DFT results

scalar-relativistic Hartree-Fock run on pair of neutral C and Pb atoms in vacuum, lowest-energy electronic solution found, vs. two non-interacting atoms (remark: not checked against measurements) finished: interaction energy (0.2 Å apart) = 7787.5 eV, interaction energy (0.25 Å apart) = 4854.3 eV, interaction energy (0.3 Å apart) = 3185.5 eV, interaction energy (0.35 Å apart) = 2157.6 eV, interaction energy (0.4 Å apart) = 1515.3 eV, interaction energy (0.45 Å apart) = 1098.2 eV
r2SCAN on r2SCAN+rVV10 geometries run on clean Si(100)-p(2×2) with buckled dimers, C atom (bonded to 2 H, O and C; C-O 1.50 Å, C-C 1.50 Å) of intact adsorbed Si(OEt)4, θ = 0.85 nm⁻² (remark: at best metastable, as a reacted form is lower; less sure, as electrons probably drifted into a level that the hole pulls down) finished: Bader charge of C (with the core hole, counting its charge) = -0.70 e, adsorbate's gain of Bader electrons with the core hole (which overstates the charge transfer) = 0.21
PBEsol on HSE06 geometries run on baddeleyite-type hafnium oxide, tin on the hafnium site, q = -1, S = 1/2, approximately C1 symmetry (remark: this charge is never the stable one) finished: net spin on all the Hf atoms = 0.12 electrons, net spin on all the O atoms = 0.53 electrons, net spin on all the Sn atoms = 0.36 electrons
transition-state theory on r2SCAN+rVV10 with PBEsol's prefactor run on isolated W adatom on Ru(0001) whose top layer contains Si at a fraction of 1/4 (remark: not checked against measurements; the slab's magnetism may be an artefact; the added element's arrangement is assumed; the prefactor is assumed, and may be tenfold off) finished: rate per path of exchange with a surface atom (25 °C) = 4.9 s⁻¹, rate per path of exchange with a surface atom (100 °C) = 1100 s⁻¹, rate per path of exchange with a surface atom (250 °C) = 520000 s⁻¹, rate per path of exchange with a surface atom (400 °C) = 1.6e+07 s⁻¹
RPBE run on CuBe (space group Pm-3m) finished: lattice constant a = 2.720 Å [measured: a = 2.7 Å (γ, CsCl type, equilibrium precipitate in Cu-Be alloy)]
RPBE//rev-vdW-DF2 run on reaction Ti(CH3)2Cp2* + H* → Ti(CH3)Cp2* + CH4* on Si-terminated C54-TiSi2(111) finished: activation barrier from the separately adsorbed reactants = 0.97 eV
ωB97M-V/SMD//B3LYP-D4 with no outer waters run on the aqueous conversion of [Ni(CHO2)(H2O)5]⁺ (octahedral, triplet, ligand bound by 1 carboxyl O) to [Ni(CHO2)(H2O)4]⁺ (octahedral, triplet, ligand bound by 2 carboxyl O), balanced by liquid water; ligand, in any protonation state: formate (remark: not checked against measurements) finished: standard Gibbs energy change at 25 °C = 9.3 kJ/mol
HSE06 on r2SCAN geometries run on In-Ga-Zn oxide (amorphous, 2:1:2 metal atomic ratio), O atom (bonded to 2 In, 1 Ga and 1 Zn; 3.86 Å from the defect) at an O vacancy holding one H (charge -1; as H on metal; the missing O was bonded to 3 In and 1 Ga; nearest metals Ga at 1.6 Å, In at 2.2 Å, In at 2.4 Å, In at 2.5 Å and Ga at 3.4 Å) (remark: such values missed their lab check; a learned potential made the glass; it may ionize in a larger cell; metals trap two of the electrons, and in HSE06 such forms are almost never as stable as charge +1; includes a lasting rearrangement of the glass) finished: quadrupole coupling C_Q of ¹⁷O = 0.91 MHz
rev-vdW-DF2//r2SCAN+rVV10 run on amorphous SiO2 with 4.1 OH per nm², reaction O-[C6H15Si]* + MoO2Cl2 → O-MoOCl2(O[C6H15Si])* at a full inhibitor layer of butyl(dimethylamino)dimethylsilane (bound by SiMe2(nBu)(NMe2) + H* → SiC6H15* + C2H7N; 2.1 per nm²), 1.45 nm² cell (remark: not checked against measurements; one patch of a glass that a learned potential made; the slab has a lower form) finished: transition-state energy (relative to the separated reactants) = 1.49 eV, activation barrier (from the adsorbed state) = 1.95 eV, reaction energy (from the separated reactants to the adsorbed products) = -0.36 eV
harmonic transition-state theory on r2SCAN+rVV10//rev-vdW-DF2 run on the reaction H2* + F* → HF* + H* on Mo(110) precovered with 10.7 F per nm², 1.12 nm² cell (remark: the same calculation in rev-vdW-DF2 missed its lab check on clean surfaces' barriers; an adsorbed state may be short-lived; the layer rearranges into a higher form than its reference, and a lower one may exist; the layer has a lower arrangement that the search missed) finished: log10 of the forward rate constant in s⁻¹ (200 °C, per site at unit coverages) = 2.5, log10 of the forward rate constant in s⁻¹ (300 °C, per site at unit coverages) = 4.3, log10 of the forward rate constant in s⁻¹ (400 °C, per site at unit coverages) = 5.6
detailed balance with unit sticking on optB88-vdW//rev-vdW-DF2 run on AlF2I* on γ-TiAl(110) with Al termination (remark: the same calculation in rev-vdW-DF2 missed its lab check on binding energies) finished: log10 of the desorption rate constant in s⁻¹ (200 °C) = -6.3, log10 of the desorption rate constant in s⁻¹ (300 °C) = -2.2, log10 of the desorption rate constant in s⁻¹ (400 °C) = 0.7
r2SCAN+rVV10//rev-vdW-DF2 run on reaction Co(EtCp)2(g) + 2 SiH3CH3(g) → CoSi2(s) + 2 cyclo[C(CHCH3)CHCHCHCH](g) + C2H4(g) + 5 H2(g) (remark: this method missed its lab check, putting depositions too far uphill) finished: electronic reaction energy = 2.85 eV, reaction free energy with each gas at 1 bar (200 °C) = -0.68 eV, reaction free energy with each gas at 1 bar (300 °C) = -1.29 eV, reaction free energy with each gas at 1 bar (400 °C) = -1.92 eV
r2SCAN-D4/SMD//B3LYP-D4 with no outer waters run on aqueous conversion of [Sn(C2H3O2)(OH)3(H2O)2] (distorted octahedral, singlet, ligand bound by 1 carboxyl O) to [Sn(C2H4O2)(OH)4] (trigonal bipyramidal, singlet, ligand bound by 1 carboxyl O, protonated at carboxyl O), balanced by liquid water; ligand, in any protonation state: acetate (remark: not checked against measurements) finished: standard Gibbs energy change at 25 °C = 17.5 kJ/mol
HSE06 (relaxed in HSE06) run on interstitial O in amorphous In-Ga oxide (In:Ga = 1:1), at a site where it rests at charge 0 as a peroxide ion, with O bonded to Ga at 1.90 Å, In at 2.43 Å, and O bonded to In at 2.12 Å, In at 2.14 Å (remark: a learned potential made the glass; not checked against measurements, and a related check on crystals missed; one site in one model) finished: transition level below conduction band (0/-1) = 0.40 eV, transition level below conduction band (-1/-2) = 1.12 eV, transition level above valence band (0/-2) = 1.88 eV, transition level above valence band (0/-1) = 2.24 eV, transition level above valence band (-1/-2) = 1.53 eV
ωB97M-V//ωB97X-D3(BJ) run on the gas-phase dissociation AcOEt⁻ (in loosely held pieces) → CH3CHOC(O)CH3⁻ + H, parent molecule: ethyl acetate (remark: not checked against measurements; the ion is at best metastable) finished: dissociation energy at 0 K = 3.34 eV
HSE06-D3(BJ)//r2SCAN+rVV10 run on α-Al2O3 (0001), clean surface, reaction Al* + HfCl4(g) → [1 Hf in Al's place, with 1 Cl adsorbed]* + AlCl3(g) at a top Al atom (originally bonded to 3 O), 1.37 nm² slab cell (remark: not checked against measurements) finished: reaction energy of the conversion = -0.55 eV
r2SCAN+rVV10 run on O-site C in free-standing SnO single layer (remark: such values missed their lab check) finished: transition level above valence band (+2/+1) = 0.24 eV, transition level below conduction band (+2/+1) = 3.18 eV, transition level relative to the vacuum level (+2/+1) = -5.61 eV, transition level above valence band (+1/0) = 0.76 eV, transition level below conduction band (+1/0) = 2.66 eV, transition level relative to the vacuum level (+1/0) = -5.09 eV
r2SCAN-D4//ωB97X-D3(BJ) run on gas-phase dissociative electron attachment e⁻ + ZnMe(OSiMe3) → ZnMe + OSiMe3⁻ (remark: not checked against measurements) finished: thermochemical threshold energy at 0 K = 1.66 eV
r2SCAN+rVV10 + harmonic transition-state theory on rescaled r2SCAN geometries and vibrations run on rhodium (space group Fm-3m), phosphorus diffusing interstitially, exposed to P2 at 1 bar, extrapolated from infinite dilution, ignoring compound formation (remark: not checked against measurements; the small cell strains the saddle, raising its energy; beyond the dilute limit, so only a formal value) finished: log10 of the permeability in atoms/(m s) (100 °C) = -8.5
PBEsol (partly with r2SCAN force constants) + T-matrix and Boltzmann transport run on gallium arsenide, molybdenum on the gallium site, -1 charge state, 1 × 10²⁰ defects per cm³, excluding phonon scattering by free carriers (remark: the same calculation in r2SCAN missed its lab check on dopants that give free carriers; the change in the bonds probably reaches beyond the atoms calculated; from a small supercell, whose images affect the defect strongly; sensitive to a small gap between the defect's levels) finished: mean phonon-defect scattering rate from the mass change alone (0.5 THz) = 0.0020 ns⁻¹, mean phonon-defect scattering rate from the mass change alone (1 THz) = 0.045 ns⁻¹, mean phonon-defect scattering rate from the mass change alone (1.5 THz) = 0.56 ns⁻¹, mean phonon-defect scattering rate from the mass change alone (2 THz) = 4.7 ns⁻¹, mean phonon-defect scattering rate from the mass change alone (3 THz) = 4.1 ns⁻¹, mean phonon-defect scattering rate from the mass change alone (4 THz) = 1.0 ns⁻¹
DD-RSH-CAM run on 3R-molybdenum disulfide, zirconium on the molybdenum site finished: zero phonon line (electron capture at charge -1) = 0.81 eV, relaxation energy (electron capture at charge -1) = 0.02 eV, emission peak if radiative (electron capture at charge -1) = 0.79 eV, emission width at 300 K (electron capture at charge -1) = 0.08 eV
rev-vdW-DF2 run on Mo((CH3)3CN)2(HN(CH3)2)(N(CH3)2)N adsorbed on Mo/N-terminated β-Mo2N(001) finished: net Bader charge on the adsorbate = -1.68 e, work function change on adsorption (one adsorbate per 1.62 nm²) = -1.23 eV, highest harmonic wavenumber of the adsorbate = 3416 cm-1
r2SCAN + dilute-defect thermodynamics run on zirconium monosilicide (space group Cmcm), Zr excess of 0.2 at.% (remark: this method missed its lab check on diffusion in compounds) finished: effective activation energy at 300 °C of diffusion by the Si vacancy, formation plus migration (along a) = 4.25 eV, effective activation energy at 300 °C of diffusion by the Zr antisite-vacancy pair, formation plus migration (along a) = 4.03 eV, effective activation energy at 300 °C of diffusion by the divacancy, formation plus migration (along a) = 5.95 eV, effective activation energy at 300 °C of diffusion by the Si interstitial, formation plus migration (along a) = 8.14 eV
LAK on r2SCAN geometries run on zirconium-doped P6₃mc ZnO with 2.08% substitution on the zinc sublattice (8.8×10²⁰ dopant atoms/cm³), neutral dopants in a periodic supercell, undoped r2SCAN lattice parameters, without SOC (remark: not checked against measurements) finished: Fermi level above the conduction band edge = 1.405 eV
r2SCAN+rVV10 run on NH2/NH-terminated β-Si3N4(0001) (6.0/6.0 per nm²) after swapping 6.0 NH2 per nm² for Cl, reaction NH2(surface) + 1/2 Cl2(g) → Cl(surface) + 1/2 N2(g) + H2(g), 1.50 nm² slab cell (remark: not checked against measurements) finished: mean reaction energy (from zero up to this coverage) = -0.33 eV
r2SCAN run on amorphous InGaZnO4 cooled from the melt at 270 K/ps, In atom (with a share of the trapped electrons; neighbours O at 2.10, 2.11, 2.17 and 2.18 Å; nearest metal In at 2.86 Å; 2.38 Å from the defect) at an O vacancy holding one H (charge -1; as H on metal; the missing O was bonded to 2 In and 1 Ga; nearest metals In at 1.8 Å, Ga at 2.1 Å, In at 2.4 Å, In at 3.5 Å and Ga at 3.5 Å) (remark: not checked against measurements; a learned potential made the glass; it may ionize in a larger cell; metals trap two of the electrons, and in HSE06 such forms are almost never as stable as charge +1; without the cell's charged background, about 0.2 eV higher per unit of positive charge; with the core hole its sign may differ) finished: initial-state In 1s binding-energy shift (relative to its element's mean in the defect-free film) = -0.10 eV, initial-state In 1s binding-energy shift (relative to the same atom without the defect) = 0.13 eV
ωB97M-V//ωB97X-D3(BJ) run on the gas-phase dissociation SnCl(NMe2) → SnCl + NMe2 (remark: not checked against measurements) finished: bond dissociation energy at 0 K = 2.72 eV
r2SCAN+rVV10//rev-vdW-DF2 run on CHC* on Al/Co-terminated CoAl(110), slab cell with a surface area of 0.91 nm² (remark: not checked against measurements; the slab's lower magnetic state isn't used) finished: mean formation energy per adsorbate (1.1 per nm², against CH4(g) and H2(g)) = 2.58 eV, mean formation energy per adsorbate (4.4 per nm², against CH4(g) and H2(g)) = 2.37 eV, mean formation energy per adsorbate (5.5 per nm², against CH4(g) and H2(g)) = 2.63 eV, mean formation energy per adsorbate (6.6 per nm², against CH4(g) and H2(g)) = 2.83 eV, mean formation energy per adsorbate (7.7 per nm², against CH4(g) and H2(g)) = 3.13 eV, mean formation energy per adsorbate (8.8 per nm², against CH4(g) and H2(g)) = 3.42 eV
r2SCAN-D4/SMD//B3LYP-D4 with no outer waters run on [Al(H2O)6]³⁺ + NH2OH ⇌ [Al(NH2OH)(H2O)5]³⁺ + H2O in water, ligand, in any protonation state: hydroxylamine (remark: the same calculation in ωB97M-V/SMD missed its lab check; the method's mean absolute error on like measurements is 8.8 log units) finished: log10 of the binding constant at 25 °C = 5.6
HSE06 on r2SCAN geometries run on glassy Ga2O3, Ga atom (bonded to 4 O and 1 H; to 5 O without the defect; 1.78 Å from the defect) at an O vacancy holding two H (charge +2; as one H on metal and a hydroxyl; the missing O was bonded to 3 Ga; nearest metals Ga at 1.8 Å, Ga at 1.8 Å, Ga at 2.6 Å, Ga at 3.1 Å and Ga at 3.5 Å) (remark: such values missed their lab check; a learned potential made the glass) finished: quadrupole coupling C_Q of ⁷¹Ga = -12.3 MHz
transition-state theory on HSE06-D3(BJ)//r2SCAN+rVV10 run on hydroxylated monoclinic ZrO2(-111), with 4.5 bridging OH per nm², reaction Ru(tmm)(CO)3 → Ru(tmm)(CO)2* + CO (Ru(tmm)(CO)3 = tricarbonyl(trimethylenemethane)ruthenium) at a full inhibitor layer of acetic acid (bound by AcOH + OH* → C2H3O2* + H2O; 4.5 per nm²), less one molecule per cell,, 1.33 nm² cell, gas at 10 Pa (remark: not checked against measurements; no saddle was found; the products lie above the transition state; with estimated vibrations) finished: log10 of the reaction probability per collision (250 °C) = -14.1
HSE06 run on rhombohedral aluminum fluoride, tantalum on the aluminum site finished: highest stable charge = 2 e, lowest stable charge = -2 e